We ran r2SCAN on YCuW2O8 in P-1 and found that its lowest optical phonon at the zone centre (negative if imaginary) is 45.68 cm⁻¹. When ScNi4Cu in F-43m (under an applied pressure of 4 GPa) is calculated with r2SCAN, the lowest optical phonon at the zone centre (negative if imaginary) is 124.9 cm⁻¹. When Ba3SrTa2O9 in P-3m1 is calculated with r2SCAN, the lowest optical phonon at the zone centre (negative if imaginary) is -88.58 cm⁻¹, the mean electronic relative permittivity is 4.096, the long-wavelength refractive index (mean over directions) is 2.024 and the birefringence (extraordinary less ordinary index) is -0.055. We ran PBEsol on CaRh2GaSi in I4mm (under an applied pressure of 5 GPa) and found that its lowest optical phonon at the zone centre (negative if imaginary) is 158.6 cm⁻¹. We ran PBEsol on CsSn2F5 in I4/mmm (lattice fixed to that of CsPb2F5) and found that its lowest optical phonon at the zone centre (negative if imaginary) is -189.2 cm⁻¹, its mean electronic relative permittivity is 3.627, its long-wavelength refractive index (mean over directions) is 1.905 and its birefringence (extraordinary less ordinary index) is -0.168. We ran r2SCAN on LiHgBiF6 in P3 and found that its lowest optical phonon at the zone centre (negative if imaginary) is 50.42 cm⁻¹, its mean electronic relative permittivity is 3.193, its long-wavelength refractive index (mean over directions) is 1.787 and its birefringence (extraordinary less ordinary index) is 0.041. We ran rev-vdW-DF2 on AsSeBr in P21/m and found that its lowest optical phonon at the zone centre (negative if imaginary) is 66.75 cm⁻¹. We ran r2SCAN on TiGeSi2O8 in Immm (+0.8% (001) biaxial strain) and found that its lowest optical phonon at the zone centre (negative if imaginary) is 130.3 cm⁻¹, its mean electronic relative permittivity is 4.410 and its long-wavelength refractive index (mean over directions) is 2.100. When Sb3AlNAs3 in Cm (-3% (001) biaxial strain) is calculated with PBEsol, the lowest optical phonon at the zone centre (negative if imaginary) is 22.80 cm⁻¹. We ran r2SCAN on Cu2GaBTe4 in I-4 (+1% [100] uniaxial strain, lateral dimensions fixed) and found that its lowest optical phonon at the zone centre (negative if imaginary) is 63.08 cm⁻¹. We ran LDA on InAl2AsSb2 in P3m1 and found that its lowest optical phonon at the zone centre (negative if imaginary) is 35.15 cm⁻¹. When Ga3AlPBi3 in Pmm2 is calculated with r2SCAN, the lowest optical phonon at the zone centre (negative if imaginary) is 33.36 cm⁻¹. When ordered Si0.5Ge0.5 in Cm (under an applied pressure of 3 GPa) is calculated with PET-OMAD-S (machine-learned potential), the lowest optical phonon at the zone centre (negative if imaginary) is 80.79 cm⁻¹. We ran r2SCAN on ordered Ba0.75Sr0.25C2 in C2 (under +1.8% shear between [100] and [010]) and found that its lowest optical phonon at the zone centre (negative if imaginary) is 46.20 cm⁻¹. We ran r2SCAN on CoSnCl5F in P1 and found that its lowest optical phonon at the zone centre (negative if imaginary) is 85.33 cm⁻¹. When ordered LuW0.5Mo0.5 in P4mm is calculated with PET-OMat-S (machine-learned potential), the lowest optical phonon at the zone centre (negative if imaginary) is 55.93 cm⁻¹. When HfTaSi in Ima2 is calculated with PET-OMat-S (machine-learned potential), the lowest optical phonon at the zone centre (negative if imaginary) is 102.3 cm⁻¹. When Pb3SnS2Se2 in Cmmm is calculated with PET-MAD-S 1.6 (machine-learned potential), the lowest optical phonon at the zone centre (negative if imaginary) is -99.83 cm⁻¹. When Ti2VSi3 in Amm2 (+0.8% (100) biaxial strain) is calculated with PBEsol, the lowest optical phonon at the zone centre (negative if imaginary) is 148.2 cm⁻¹. When ordered Mg0.5Zn0.5Pt3 in Fm-3m is calculated with PET-OMAD-S (machine-learned potential), the lowest optical phonon at the zone centre (negative if imaginary) is 67.46 cm⁻¹. We ran optB88-vdW on NiAs-type SnCu and found that its lowest optical phonon at the zone centre (negative if imaginary) is 94.36 cm⁻¹. We ran r2SCAN on ZnGa4P4S in R3m (+0.5% biaxial strain in the (11-20) plane) and found that its lowest optical phonon at the zone centre (negative if imaginary) is 57.58 cm⁻¹, its mean electronic relative permittivity is 8.560 and its long-wavelength refractive index (mean over directions) is 2.926. When Bi2S3 in P21/c is calculated with PET-OMat-S+D3(BJ) (machine-learned potential), the lowest optical phonon at the zone centre (negative if imaginary) is 22.21 cm⁻¹. We ran r2SCAN on ordered In0.25Ga0.5Al0.25As in I-4 and found that its lowest optical phonon at the zone centre (negative if imaginary) is 75.96 cm⁻¹, its mean lattice thermal conductivity at 300 K is 22.09 W/(m K), its lattice thermal conductivity across the c axis at 300 K is 22.94 W/(m K), its lattice thermal conductivity along the c axis at 300 K is 20.40 W/(m K) and its mean lattice thermal conductivity at 300 K with a single isotope of each element is 22.26 W/(m K). When Hf2ZrRh in P4/mmm (uniaxial [110] strain of -1.6%) is calculated with SG4, the lowest optical phonon at the zone centre (negative if imaginary) is 80.80 cm⁻¹. We ran PET-OMAD-S (machine-learned potential) on ordered LaSe0.75S0.25 in Pm-3m and found that its lowest optical phonon at the zone centre (negative if imaginary) is 50.49 cm⁻¹. We ran PBEsol on ordered Hg0.5Zn0.5S0.5Se0.5 in R3m (-0.5% (0001) biaxial strain) and found that its lowest optical phonon at the zone centre (negative if imaginary) is 21.41 cm⁻¹. When LaNiBi in F-43m (+1.2% shear strain between [001] and [110]) is calculated with LDA, the lowest optical phonon at the zone centre (negative if imaginary) is 119.0 cm⁻¹. We ran PBEsol on La2LiCuSi2 in P-6m2 and found that its lowest optical phonon at the zone centre (negative if imaginary) is -31.44 cm⁻¹. When L12 VRh3 (+1.5% [111] uniaxial strain, lateral dimensions fixed) is calculated with PBEsol, the lowest optical phonon at the zone centre (negative if imaginary) is 102.8 cm⁻¹. We ran PBEsol on Sc5Co4Ni in P4/mmm (+2.4% [100] uniaxial strain, lateral dimensions fixed) and found that its lowest optical phonon at the zone centre (negative if imaginary) is 63.19 cm⁻¹. We ran r2SCAN on In2AlAsSb2 in P3m1 and found that its lowest optical phonon at the zone centre (negative if imaginary) is 25.75 cm⁻¹.